DFT results

the reaction Ir(EtCp)(chd)* → Ir(chd)* + (EtCp)* on Ir(111) precovered with 1.2 (EtCp) per nm² (1.61 nm² cell, chd: 1,3-cyclohexadiene) was studied in harmonic transition-state theory on rev-vdW-DF2 (remark: this method missed its lab check on clean surfaces' barriers; any barrier to entering the layer is left out; DFT didn't follow the whole path; the saddle is mainly another motion than the bond's breaking; may be too fast, as any rise to the separated fragments isn't counted), where its log10 of the reaction probability per collision from the gas (300 °C, if the layer doesn't block it) equals -2.8. the reaction SiF4* → SiF3* + F* on Si-terminated tetragonal MoSi2(112) precovered with 14.5 F per nm² (1.24 nm² cell) was studied in harmonic transition-state theory on RPBE//rev-vdW-DF2 (remark: the layer has a lower arrangement that the search missed; the surface itself rearranges; counts from the reactant's rearranged layer; the top may be too high, as its layer is in a higher form than the reactant's; may include a further rebuilding of the surface; only an estimate, as no saddle converged), where its log10 of the reaction probability per collision from the gas (300 °C, if the layer doesn't block it) equals -42.3. the reaction Ru(EtCp)(dmpd)* → Ru(CH3C(CH)CHC(CH2)CH3)(EtCp)* + H* on Ru(0001) precovered with 7.5 NH per nm² (1.59 nm² cell, dmpd: 2,4-dimethylpentadienyl) was studied in harmonic transition-state theory on RPBE//rev-vdW-DF2 (remark: any barrier to entering the layer is left out; may be too fast, as any rise to the separated fragments isn't counted), where its log10 of the reaction probability per collision from the gas (300 °C, if the layer doesn't block it) equals -23.8. Within harmonic transition-state theory on RPBE//rev-vdW-DF2, the bond-breaking step MoOCl4* → MoOCl3* + Cl* on silicon-precovered molybdenum (110), 10.7 Si nm⁻² (1.12 nm² of surface per periodic cell) (remark: may be too fast, as any rise to the separated fragments isn't counted) is found to have a log10 of the reaction probability per collision from the gas (300 °C) of 0.0. Within harmonic transition-state theory on rev-vdW-DF2, the reaction Al(CH3)3* → Al(CH3)2* + CH3* on Al-terminated θ-CuAl2(001) precovered with 1.6 hfac per nm² (1.83 nm² cell, hfac: hexafluoroacetylacetonate) (remark: this method missed its lab check on clean surfaces' barriers; the barrier may be far too high, as the path may not begin at the reactant's lowest pose; the surface itself rearranges; the layer rearranges into a higher form than its reference, and a lower one may exist; may be too fast, as any rise to the separated fragments isn't counted) is found to have a log10 of the reaction probability per collision from the gas (300 °C, if the layer doesn't block it) of -1.6. Within harmonic transition-state theory on rev-vdW-DF2, the reaction Rh(acac)(cod)* → Rh(CH3C(O)CHC(CH2)O)(cod)* + H* on Rh(111) precovered with 10.2 H per nm² (1.57 nm² cell, acac: acetylacetonate, cod: 1,5-cyclooctadiene) (remark: this method missed its lab check on clean surfaces' barriers; any barrier to entering the layer is left out; may be too fast, as any rise to the separated fragments isn't counted) is found to have a log10 of the reaction probability per collision from the gas (300 °C, if the layer doesn't block it) of 0.0. Al(Me-amd)I2(a) → AlI2(a) + Me-amd(a) over CoAl(110) with Al/Co termination (Me-amd: N,N'-dimethylacetamidinate) was studied in harmonic transition-state theory on optB88-vdW//rev-vdW-DF2 (remark: the same calculation in rev-vdW-DF2 missed its lab check on barriers; close to its periodic image, so may depend on the cell's size; only an estimate, as no saddle converged; further bonds break past the saddle), where its log10 of the reaction probability per collision from the gas (300 °C) equals -1.6.